In4P3Cl3 (Cm); PBEsol; computed band gap 0.00 eV